{"formula": "scandium- and hydrogen-doped tetragonal HfO₂ (space group P42/nmc) with Sc on 6.25% of the cation sites and H on 3.12% of the anion sites", "case": "σ = 0, single SQS configuration, Hf₃₀Sc₂O₆₂H₂", "xc": "r²SCAN+rVV10", "effective coordination number of Sc": 6.2, "mean bond length of Sc [Å]": 2.110, "effective coordination number of Hf": 6.6, "mean bond length of Hf [Å]": 2.133, "effective coordination number of O": 3.3, "mean bond length of O [Å]": 2.134}